First-principles data

Task: estimate the r²SCAN+rVV10 result for an unsupported (111) nanosheet comprising 5 cationic layers of orthorhombic Pbcn-Hf0.5Zr0.5O2 (+1.5% equibiaxial strain, adsorbate-free, plane-by-plane Hf/Zr alternation, hkl relative to a 4.9 × 5.7 × 5.2 Å cell) (remark: the same calculation in HSE06 missed its lab check; the k-mesh can miss a band edge).
Answer: ionisation energy I from bulk Ev at the face with higher E_vac 7.68 eV and bulk-based ionization potential (IP) of the surface with lower E_vac 7.57 eV

Task: estimate the a collision-limit estimate on ωB97M(2)//PBE0-D3(BJ) result for the gas-phase reaction AlMe2Cl(py) → AlMe2Cl + pyridine (py: pyridine) (remark: not checked against measurements).
Answer: common logarithm of an upper bound on the high-pressure-limit rate constant in s⁻¹ at 200 °C 4.8, common logarithm of an upper bound on the high-pressure-limit rate constant in s⁻¹ at 300 °C 7.2 and common logarithm of an upper bound on the high-pressure-limit rate constant in s⁻¹ at 400 °C 8.8

Task: estimate the B3LYP-D4/C-PCM with no outer waters result for the aqueous [Pb(C3H4N2)(OH)(H2O)2]⁺ ion (seesaw, singlet, ligand bound by 1 ring N, protonated at ring N; ligand, in any protonation state: imidazole).
Answer: r(Pb–N_ring) 2.456 Å, Pb–O distance to the hydroxido ligand 2.232 Å, r_min(Pb–O_water) 2.637 Å and largest Pb–Ow bond distance 2.655 Å

Q: What does HSE06 hybrid DFT give for C on As's site next to O on As's site in zinc-blende AlAs (F-43m) (in its lowest form at each charge) (remark: the pair may not be bound; not checked against measurements)?
A: The formation energy change ΔE_form at the VBM for defect charge -2 and a -1.5% hydrostatic change in cell volume is -383 meV, the formation energy change ΔE_form at the VBM for defect charge -2 and a +1.5% hydrostatic change in cell volume is 364 meV, the change in defect formation energy at -2% biaxial strain in the (001) plane, most favorable orientation, charge state -2, Fermi level at the VBM is -954 meV, the change in defect formation energy at +2% biaxial strain in the (001) plane, most favorable orientation, charge state -2, Fermi level at the VBM is 133 meV, the E_form(ε = -1%) − E_form(ε = 0), uniaxial σ ∥ [110], q = -2, EF = EV, lowest-energy orientation is -314 meV and the E_form(ε = +1%) − E_form(ε = 0), uniaxial σ ∥ [110], q = -2, EF = EV, lowest-energy orientation is -14 meV.

Task: estimate the transition-state theory on r²SCAN+rVV10 result for the reaction Si-H* + BuPO3H2 → Si-O2P(OH)Bu* + H2 (BuPO3H2 = butylphosphonic acid) on Si(100)-(2×1), with one H on each dimer atom (1.18 nm² cell, gas at 10 Pa) (remark: this method missed its lab check on sticking probabilities).
Answer: Arrhenius activation energy of the surface reaction starting from the adsorbed state at 250 °C 0.69 eV, log10 of the first-order pre-exponential factor for reaction of the adsorbed species in s⁻¹ at 250 °C 11.7, decadic logarithm of the rate coefficient in s⁻¹ for reaction out of the adsorbed state at 250 °C 5.0, log10 of the back-reaction rate constant in s⁻¹ at 250 °C -2.1 and log10 of the reactive sticking coefficient at 250 °C -8.1

Task: estimate the transition-state theory on HSE06-D3(BJ)//r²SCAN+rVV10 result for the reaction Ru(tmm)(CO)3 → Ru(tmm)(CO)2* + CO (Ru(tmm)(CO)3 = tricarbonyl(trimethylenemethane)ruthenium) at a full inhibitor layer of 3-hexyne (bound by hexyne + H* → C6H11*; 2.8 per nm²) on Cu2O(100) surface bearing 5.6 bridging OH groups per nm², representing the native oxide of copper (A = 1.43 nm², P = 10 Pa) (remark: not checked against measurements; a higher saddle may lie on the way; an unconfirmed saddle; the separated products may be too high; with estimated vibrations).
Answer: log10 of the net rate per site in s⁻¹ at 150 °C, for this reaction in the absence of competing ones -30.4, log10 of the net rate per site in s⁻¹ at 250 °C, for this reaction in the absence of competing ones -24.6 and log10 of the net rate per site in s⁻¹ at 350 °C, for this reaction in the absence of competing ones -20.7

Task: estimate the RPBE result for dangling bond on a silicon atom with two nitrogen and one oxygen nearest neighbors, in the vicinity of the Si4O5N2/Si(001) interface (4.1 Å into the amorphous Si4O5N2 from interface 1, total charge 0, reaction: Si-F + H2O → Si-OH + HF) (remark: one path at one site in one model; an end point may not be fully relaxed; the path dips below its end; the products have a lower arrangement; not checked against measurements).
Answer: relative energy of the final state (zero = neutral passivated site alone + H2O gas) 1.18 eV

Q: What does r²SCAN+rVV10 give for a 6-atom Bi cluster on monolayer h-BN (lowest heaped or upright form)?
A: The closest Bi···Bi contact within the cluster is 3.01 Å, the min. distance to a surface nitrogen atom is 3.68 Å, the sum of the Bader charges of the cluster atoms is 0.07 e, the net spin magnetization of the cluster by Hirshfeld partitioning is 0.0 μB and the binding energy of the cluster to the surface, relative to the free cluster in the same frozen geometry (positive if bound) is 0.74 eV.

Q: What does r2SCAN meta-GGA give for an O atom (bonded to 2 In and 1 Ga; 3.66 Å from the defect) at an O vacancy (charge +2; the missing O was bonded to 1 In, 1 Ga and 1 Zn; nearest metals Zn at 2.0 Å, In at 2.3 Å, Ga at 2.5 Å, Zn at 3.1 Å and In at 3.3 Å) in amorphous InGaZnO4 (cooled at 270 K/ps) (remark: not checked against measurements; a learned potential made the glass; without the cell's charged background, about 0.2 eV higher per unit of positive charge; with the core hole its sign may differ)?
A: The ΔEB(O 1s, initial state) with respect to the pristine-film O average is 0.01 eV and the initial-state O 1s core-level shift (CLS) from the same atom's binding energy in the pristine structure is -0.03 eV.

Q: What does detailed balance with unit sticking on rev-vdW-DF2 give for TaBr3 adsorbed on the N-terminated (10-11) surface of ε-TaN (remark: this method missed its lab check on binding energies)?
A: The log10 of the thermal desorption rate constant k_des in s⁻¹ at 200 °C is -44.5, the log10 of the thermal desorption rate constant k_des in s⁻¹ at 300 °C is -33.4 and the log10 of the thermal desorption rate constant k_des in s⁻¹ at 400 °C is -25.7.

Q: What does transition-state theory on HSE06-D3(BJ)//r²SCAN+rVV10 give for the reaction [C2H3O2]* + HfCl4 → Cl* + [C2H3O2]HfCl3 at a full inhibitor layer of acetic acid (bound by AcOH + OH* → C2H3O2* + H2O; 0.7 per nm²) on SiOCH model surface of methylated a-SiO2 (2.8 Si-CH3/nm², 1.4 OH/nm²) (A = 1.45 nm², P = 10 Pa) (remark: not checked against measurements; one patch of a glass that a learned potential made; the slab may have a lower form; with estimated vibrations)?
A: The log10 of the net rate per site in s⁻¹ at 150 °C, for this reaction in the absence of competing ones is -5.0, the log10 of the net rate per site in s⁻¹ at 250 °C, for this reaction in the absence of competing ones is -3.8 and the log10 of the net rate per site in s⁻¹ at 350 °C, for this reaction in the absence of competing ones is -3.4.

Task: estimate the optB88-vdW//rev-vdW-DF2 result for the reaction Al(EtCp)Cl2* → Al(EtCp)Cl* + Cl* on Al/Ni-terminated NiAl(110) (remark: this method puts whole depositions too far uphill).
Answer: ΔrE for separately adsorbed species 0.27 eV

Task: estimate the PBE0-D3(BJ)/SMD//B3LYP-D4 with no outer waters result for the aqueous equilibrium [Cu(H2O)6]²⁺ + C2H2O2S²⁻ ⇌ [Cu(C2H2O2S)(H2O)3] + 3 H2O (ligand, in any protonation state: thioglycolate) (remark: the same calculation in ωB97M-V/SMD missed its lab check; the method's mean absolute error on like measurements is 8.8 log units).
Answer: log10 of the complex formation constant at 25 °C 34.6

Q: What does DFT (PBEsol) give for AlPtZr (P-62c) (geometry optimized at the r²SCAN level)?
A: The ρ₀λ product along a (constant mean free path approximation) is 42.7 ×10⁻¹⁶ Ω m², the ρ₀λ product along c (constant mean free path approximation) is 11.9 ×10⁻¹⁶ Ω m² and the ρλ product (constant mean free path, from the direction-averaged conductivity) is 22.9 ×10⁻¹⁶ Ω m².

Task: estimate the PBEsol + harmonic transition-state theory on rescaled r²SCAN geometries and vibrations result for an extra B atom in amorphous MoN (mean over cells, no tunneling) (remark: not checked against measurements; the chain of hops may not join up in DFT; for H in metallic glasses such barriers are mostly above the measured ones; a learned potential made the glass; may be off by several orders of magnitude).
Answer: lg(D/(m²·s⁻¹)) at 25 °C -51.3, lg(D/(m²·s⁻¹)) at 100 °C -42.3 and lg(D/(m²·s⁻¹)) at 400 °C -26.4

Task: estimate the ωB97M-V//ωB97X-D3(BJ) result for the gas-phase dissociation Ta(OEt)4⁺ → Ta(OEt)3 + OEt⁺ (rearranged) (remark: not checked against measurements).
Answer: ΔE_diss(0 K) 5.68 eV

Task: estimate the r2SCAN meta-GGA result for polar orthorhombic (Pca21) ZrO2 with Gd on 6.25% of the cation sites and compensating vacancies on 1.56% of the O sites ((001) film at +2% biaxial strain, one quasi-random Zr30Gd2O63 cell, single domain, axis 1 the long one and 3 along the polarization as counted from fluorite) (remark: not checked against measurements).
Answer: elastic tensor component C44 71 GPa, elastic tensor component C55 52 GPa and elastic tensor component C66 83 GPa

Task: estimate the r²SCAN ΔSCF on HSE06 geometries result for a Si atom (bonded to 1 H at 1.50 Å and 4 O at 1.68 to 1.76 Å; bonded to the added H; 3.2 Å into the amorphous SiO2 from the interface) at interstitial H (charge -1; 4.5 Å into the amorphous SiO2 from the interface) in a stack of SiO2 on (001) silicon (model 3) (remark: atoms' shifts narrowly missed their lab check; one small model of the interface; the frozen core made Si's shifts 12% too large in test molecules; includes this model's interface dipole).
Answer: Si 2p CLS vs. the average BE inside defect-free Si 1.85 eV

Task: estimate the ωB97X-D3(BJ) result for the first-order saddle point on the gas-phase potential energy surface for NH3 + SiH(NH2)3 → H2 + Si(NH2)4 (singlet path; second reactant: a molecular model of a hydride on nitride; surface modeled: silicon nitride).
Answer: H-N distance (breaking bond) 1.20 Å, MBO of the breaking H–N bond 0.50, Si-H distance (breaking bond) 1.96 Å, MBO of the breaking Si–H bond 0.46, forming H–H bond length 1.17 Å and Mayer bond order of the forming H-H bond 0.44

Task: estimate the r²SCAN+rVV10//rev-vdW-DF2 result for SiHCl/CoSi2(111) (Si-terminated) (remark: the same calculation in rev-vdW-DF2 missed its lab check; some starts fell apart, so it may be short-lived).
Answer: energy of formation from SiH4(g), HCl(g) and H2(g) -1.90 eV

Q: What does transition-state theory on ωB97M-V//r²SCAN+rVV10 give for the reaction O-H* + Hf(NMe2)4 → O-Hf(NMe2)3* + HNMe2 (Hf(NMe2)4 = tetrakis(dimethylamido)hafnium) at a full inhibitor layer of butanethiol (bound by BuSH + OH* → C4H9S* + H2O; 3.1 per nm²), less one molecule per cell, on a-Ta2O5 with an OH site density of 4.7 sites/nm² (A = 1.27 nm², P = 10 Pa) (remark: not checked against measurements; an upper limit; one patch of a glass that a learned potential made; other bonds change too; the slab has a lower form; with estimated vibrations)?
A: The log10 of the net rate per site in s⁻¹ at 150 °C, for this reaction in the absence of competing ones is 4.1, the log10 of the net rate per site in s⁻¹ at 250 °C, for this reaction in the absence of competing ones is 4.1 and the log10 of the net rate per site in s⁻¹ at 350 °C, for this reaction in the absence of competing ones is 4.0.

Task: estimate the rev-vdW-DF2 result for the RhCl3* + Si* → RhCl2* + SiCl* step on the (111) surface of Rh (remark: the barrier may be too low, as DFT didn't follow the whole path).
Answer: Rh-Cl separation at the saddle point for the dissociating bond 2.33 Å, Cl···Si distance in the TS geometry (bond making) 3.02 Å, modulus of the imaginary harmonic frequency of the transition structure on a rigid slab 74 1/cm, Bader charge on the adsorbate in the transition state (net) 0.14 e and E_ZPE(TS) − E_ZPE(IS) 0.01 eV

Q: What does HSE06 on r²SCAN geometries give for an In atom (bonded to 4 O at 2.01 to 2.18 Å) in amorphous In-Ga oxide (In:Ga = 3:1) (defect-free, quenched sample 2) (remark: such values missed their lab check, which had only other elements; a learned potential made the glass)?
A: The C_Q(¹¹⁵In) is -345 MHz.

Task: estimate the ωB97M-V//r²SCAN+rVV10 result for Hf(NMe2)4 adsorbed on bare Ge(100), with buckled dimers (p(2×2)) (coverage 0.78 per nm², intact) (remark: the same calculation in r2SCAN+rVV10 missed its lab check).
Answer: electronic adsorption energy ΔE_ads, exothermic negative -3.26 eV